Calculated properties

HfB2 (P6/mmm), Si migration by the vacancy mechanism, on Hf's site, paired with a vacancy of Hf | RPBE on r2SCAN geometries (remark: not checked against measurements; may not be converged with the cell's size) | solute-vacancy binding energy (positive if they attract): 0.90 eV
diamond (carbon), defect pair of substitutional Mg and substitutional As, charge 0, spin 1/2, about C3v symmetry, nucleus: Mg with 9 C at 1.82 to 2.19 Å and 1 As at 2.19 Å, part of the defect, 2.19 Å from the atom with the most spin | r2SCAN on HSE06 geometries | quadrupole coupling eQVzz/h of ²⁵Mg: 19.5 MHz | net spin on the atom (in its Voronoi cell): 0.041 electrons
the aqueous equilibrium [Ca(H3SiO4)(H2O)6]⁺ ⇌ [Ca(H2SiO4)(H2O)6] + H⁺, ligand, in any protonation state: silicate | PBE0-D3(BJ)/SMD//B3LYP-D4 with no outer waters and a literature proton hydration energy (remark: the same calculation in ωB97M-V/SMD missed its lab check; the method's mean absolute error on like measurements is 4.1 log units) | pKa at 25 °C: 15.0
Ni(111) with an adatom, reaction Ni* + HCOOH(g) → Ni(HCOO)(g) + 0.5 H2(g) at the added Ni atom (originally bonded to 3 Ni), 1.30 nm² cell | RPBE//r2SCAN+rVV10 (remark: not checked against measurements) | overall reaction energy per atom removed: 1.86 eV
MgZn3Se4 (P-43m), substitutional Cr impurity at the Zn site, ordered alloy, at the chemical-potential limit that minimizes the defect formation energy, μ_Cr = 0 eV and μ_Zn = -0.23 eV referenced to the elements | r2SCAN with HSE06 band edges (remark: not checked against measurements) | formation energy with Fermi level at valence band top (charge +2): -0.20 eV | formation energy with Fermi level at valence band top (charge +1): -0.09 eV | formation energy with Fermi level at valence band top (charge 0): 0.82 eV | formation energy with Fermi level at valence band top (charge -1): 3.03 eV | formation energy with Fermi level in mid gap: 0.82 eV
tetragonal (P42/nmc) ZrO2 with Ga on 6.25% of the cation sites and V on 6.25% of the cation sites, stress-free, one quasi-random Zr28Ga2V2O64 cell | DFT (r2SCAN) (remark: the same calculation in r2SCAN+rVV10 missed its lab check; the tetragonal cell is distorted, and is tetragonal only on average) | energy relative to the monoclinic phase: 7.3 meV per formula unit
Cu (copper) (Fm-3m), substitutional Zr-S pair (both on Cu sites), supercell of 108 sites, pair 2.56 Å apart on sites 2.53 Å apart, no host atom adjacent to both | DFT (r2SCAN) | change in the relaxation volume on pairing: 0.5 Å³ | largest displacement of a host atom: 0.24 Å | Bader charge of Zr: 1.56 e | shortest Zr-Cu distance: 2.63 Å | displacement of Zr off the lattice site: 0.24 Å | Bader charge of S: -0.85 e
argutite (germanium oxide), defect pair of a substitutional Ga impurity at the Ge site and a substitutional F impurity at the O site, charge 0, atom: F with 2 Ge at 1.98 to 2.03 Å, 1 Ga at 2.07 Å and 1 O at 2.46 Å, part of the defect | DFT (r2SCAN) | Bader charge of F (ground state): -0.78 e
beta-trisilicon tetranitride, defect pair of the N vacancy and a substitutional B impurity at the Si site, N site type: 3 × Si at mean 1.73 Å, spin polarization 0 μB at q = +2 and 1 μB at q = +1 | HISS (remark: one charge is never the lowest (negative U); such values missed their lab check) | relaxation energy (charge +2, from the geometry of charge +1): 2.08 eV | Huang Rhys factor (charge +2, from the geometry of charge +1): 64 | effective phonon energy (charge +2, along the +2/+1 configuration coordinate): 30 meV | relaxation energy (charge +1, from the geometry of charge +2): 2.25 eV | Huang Rhys factor (charge +1, from the geometry of charge +2): 55 | effective phonon energy (charge +1, along the +2/+1 configuration coordinate): 38 meV
Si3H8* on CsCl-structured RuSi(110), Ru/Si-terminated, precovered with 14.4 Si nm⁻², cell cross-section 0.97 nm^2 | RPBE//rev-vdW-DF2 (remark: the same calculation in rev-vdW-DF2 missed its lab check on clean surfaces) | adsorption energy (negative if bound): 0.29 eV
ferroelectric orthorhombic hafnium dioxide, defect pair of a substitutional F impurity at the O site and a substitutional Al impurity at the Hf site, charge -1, spin 1/2, on the O site with 3 Hf at a mean 2.10 Å, about C1 symmetry, nucleus: Hf with 7 O at 2.06 to 2.27 Å, 3.46 Å from the atom with the most spin | hybrid DFT (HSE06) (remark: hardly checked against measurements for such a metal; this charge is never the stable one; the electron may be partly the host's own; the orbital term is left out, and may be large; the isotropic part lacks core polarization) | isotropic ¹⁷⁷Hf hyperfine coupling a: -9.34 MHz | axial ¹⁷⁷Hf hyperfine coupling b (A∥ = a + 2b): 1.77 MHz
Bi solute at the Σ5(310)[001] STGB in bcc Mo, area per solute atom of 0.78 nm² | DFT (r2SCAN) (remark: not checked against measurements) | free-surface segregation energy from a substitutional site in bulk Mo (negative if bound) (solute left where the cleavage finds it): -4.73 eV
amorphous Ga-Zn oxide (Ga:Zn = 2:1), O atom (bonded to 2 Ga and 1 Zn at 1.82 to 1.93 Å), defect-free, quenched sample 8 | HSE06 on r2SCAN geometries (remark: such values missed their lab check; a learned potential made the glass) | quadrupole coupling C_Q of ¹⁷O: 4.16 MHz
GaSb (gallium(III) antimonide) (F-43m), (110) biaxial tension, equal in-plane strains, zero out-of-plane normal stress | DFT (r2SCAN) | stiffness of the softest long-wavelength acoustic wave (at 14% biaxial strain): 8.7 GPa
α-Al2O3(0001) hydroxylated to 15.3 bridging OH/nm², reaction O-H* + WCl6 → O-WCl5* + HCl (first ligand exchange), slab area 1.37 nm² per cell | rev-vdW-DF2//r2SCAN+rVV10 (remark: r2SCAN+rVV10 missed its lab check on barriers; a higher saddle may lie on the way; other bonds change too; the saddle covers only a later part of the step; the saddle covers only part of the step) | reverse barrier (from the adsorbed products): 0.62 eV
amorphous indium-gallium oxide (3:1 In:Ga), O atom (bonded to 4 In; 3.47 Å from the defect) at interstitial H (charge -1; as a hydroxyl; nearest metals In at 2.6 Å, In at 2.6 Å, In at 2.9 Å, In at 3.2 Å and In at 3.5 Å) | HSE06 on r2SCAN geometries (remark: such values missed their lab check; a learned potential made the glass; metals trap two of the electrons, and in HSE06 such forms are almost never as stable as charge +1) | quadrupole coupling C_Q of ¹⁷O: -2.37 MHz
gas-phase reaction Co(CH2CHCH2)(CO)3 + H2O2 → Co(OOH)(CO)3 + CH3CHCH2 | PW6B95-D3(BJ)//ωB97X-D3(BJ) (remark: the same calculation in ωB97M-V missed its lab check on activation energies) | activation enthalpy at 298 K (from separated reactants, singlet path): 86.4 kJ/mol
amorphous indium-zinc oxide (5:1 In:Zn), In atom (bonded to 6 O; 3.94 Å from the defect) at an O vacancy holding one H (charge +1; as H on metal; the missing O was bonded to 1 In and 2 Zn; nearest metals Zn at 1.8 Å, Zn at 1.9 Å, In at 2.0 Å, In at 3.2 Å and In at 3.7 Å) | DFT (r2SCAN) (remark: such values missed their lab check, which had only other elements; a learned potential made the glass) | quadrupole coupling C_Q of ¹¹⁵In: 341 MHz | field-gradient asymmetry η: 0.89
amorphous indium-zinc oxide (1:2 In:Zn), O atom (bonded to 3 In and 1 Zn at 1.99 to 2.27 Å), pristine, quenched model 6 | HSE06 on r2SCAN geometries (remark: such values missed their lab check; a learned potential made the glass) | quadrupole coupling C_Q of ¹⁷O: -2.05 MHz
gaseous ZrCl3(hfac), name: trichloro(hexafluoroacetylacetonato)zirconium | binary-encounter-Bethe (BEB) theory on G0W0 levels//ωB97X-D3(BJ) (remark: not checked against measurements) | peak total electron-impact ionization cross section: 30.9 Å² | electron energy at the peak of the ionization cross section: 90 eV
interstitial H near the interface of SiO2 on the polar faces of GaN, 1.5 Å into the amorphous SiO2 from interface 1, the Ga face, (0001), of GaN against SiO2, bonded to 1 O at charge +1, bonded to 1 Ga at charge -1 | hybrid DFT (HSE06) (remark: one site in one model; shallow levels aren't counted) | stable charge with the Fermi level at the VBM of GaN: 1 e | stable charge with the Fermi level at the CBM of GaN: -1 e
(100)-oriented t-HfO2 (P42/nmc) between two ruthenium (0001) electrodes shorted together, 8 cation planes thick, clamped to the polar phase's lattice, pseudocubic indices, fourfold axis in the plane along the polar phase's long axis, hcp Ru strained to fit the film, abrupt single-domain model, at the wider of its two interfaces | r2SCAN+rVV10 (remark: not checked against measurements; the electrode is strained by up to 6.4%; the film's middle turned polar; the film reconstructed here) | distance from the film's outermost cations to the electrode's first plane: 2.91 Å | buckling of the electrode's first plane: 0.82 Å | Bader charge of the nearer half of the electrode: 1.65 e/nm² | mean Bader charge of the film's outermost O: -1.18 e | greatest height of the film's O beyond its outermost cations: 1.48 Å
reaction Ni(Cp)* + H* → Ni* + CpH* on Ni/Si-terminated NiSi(010) (axes b < a < c) | r2SCAN+rVV10//rev-vdW-DF2 (remark: this method puts whole depositions too far uphill) | reaction energy (each species adsorbed separately): -0.28 eV
aqueous cleavage of the Si-O bond of Si(OSi(OH)3)(OH)2-OSi(OH)3 (a cluster model of SiO2) by water (helped by H3PO4), plus 3 explicit H2O, etchant conc. 1 M, proceeding associatively | ωB97M-V/SMD//B3LYP-D4 (remark: this method missed its lab check) | Gibbs energy of the reactant complex relative to the separated reactants (25 °C): 7.4 kJ/mol | Gibbs energy of the intermediate relative to the separated reactants (adduct, 25 °C): 53.7 kJ/mol | Gibbs energy of the second transition state relative to the separated reactants (Si-O breaks and 2 H transfers, 25 °C): 79.0 kJ/mol | Gibbs energy of the product complex relative to the separated reactants (25 °C): 19.4 kJ/mol
C on N's site beside a vacancy of N in free-standing monolayer h-BN | rev-vdW-DF2 (remark: the conduction band edge is a weakly bound state; such values missed their lab check) | transition level below conduction band (+1/0): 4.46 eV | transition level below conduction band (0/-1): 0.41 eV
low-cristobalite SiO2 (101) facet carrying trimethylsilyloxy groups at 2.4/nm² and OH at 2.4/nm², N atom (in a molecule with no bond to the surface; bonded to C and N; accepting an H bond from O) of intact adsorbed 1,2,4-triazole, at a coverage of 0.61/nm² | r2SCAN ΔSCF on r2SCAN+rVV10 geometries (remark: its lab check passed, but had no case like this; one of several forms of this termination) | core-level N 1s binding energy (from the vacuum level of the adsorbate-free surface, calibrated to one measured line): 404.90 eV
Al(C2H5)3I* → Al(C2H5)3* + I* on Al/Cu-terminated θ-CuAl2(101) | r2SCAN+rVV10//rev-vdW-DF2 (remark: this method puts whole depositions too far uphill) | reaction energy (each species adsorbed separately): -0.59 eV
acetic acid adsorbed on bare anatase TiO2(001), coverage 0.78 per nm², reacted: split into C2H3O2 (on Ti) and H (on O), 1 O-H bond opened | RPBE-D3//r2SCAN+rVV10 (remark: the real surface's reconstruction is left out; the surface is metastable, as it has a lower form; other products may be lower) | reactive adsorption energy from the gas (negative if exothermic): -2.27 eV
bare (110)-oriented niobium surface, ordered monolayer of the phosphonic acid C6H7O3P (R-PO(OH)2 → RPO3H* + ½ H2, R = phenyl), molecules packed at 5.21 per nm², 2 to a cell | rev-vdW-DF2 (remark: this kind of calculation missed its lab check; a packing that reacted further is lower, so the layer may not last) | monolayer thickness (from the uncoated surface's top atom to the molecules', not counting H): 7.2 Å
As vacancy in the interface region of Al2O3 on As-terminated GaAs(001), 3.6 Å into the GaAs from interface 1, the upper As-terminated (001) face of GaAs against Al2O3, at a site bonded to 4 Ga | HISS (remark: one site in one model; includes a wider rearrangement of the stack; the defect moves or rebonds away from this site; the same calculation in HSE06 missed its lab check) | transition level above valence band of GaAs (+3/+1): 0.09 eV
bixbyite In2O3 (Ia-3), Ga on In's site next to a vacancy of In, on the In site with 6 O neighbours at a mean 2.19 Å and the In site with 6 O neighbours at a mean 2.19 Å, net spin 2 μB at charge +1 and 1 μB at charge 0 | HISS (remark: the same atoms are lower as another defect; such barriers missed their lab check, and real ones can be far lower) | classical capture barrier from the configuration-coordinate curves (electron capture at charge +1): 0.16 eV | Marcus capture barrier (electron capture at charge +1): 0.18 eV
ferroelectric lithium metatantalate, substitutional Fe impurity at the Li site | DFT (r2SCAN) | unpaired electrons (charge +4): 3 | unpaired electrons (charge +2): 5 | unpaired electrons (charge +1): 4 | unpaired electrons (charge 0): 3 | unpaired electrons (charge -1): 2 | local moment on the Fe atom (charge +4, in its PAW sphere): 2.48 μB